Simulation summary

When Na$_2$FeInO$_4$ (P2/m, No. 10) is calculated with r2SCAN+U, the max. atomic-sphere spin moment m$_s$ is 4.04 μ_B.